| formula | case | theory | remark | stable defect charge at EF − EV = 0, with EV that of InP [e] | q(EF = E_CBM), InP [e] |
|---|---|---|---|---|---|
| P replacing In near the interface of HfO2 on In-terminated InP(001) | 3.6 Å into the InP from interface 1, the upper cation-terminated (001) face of InP against HfO2, at a site bonded to 4 P | HISS | one site in one model; shallow levels aren't counted; includes a wider rearrangement of the stack; its depth differs with its charge | 2 | 0.00 |